Computed values

crystal; space group; functional; mean atomic volume [A^3/atom]
LaLuO3; #156; HSE; 14.6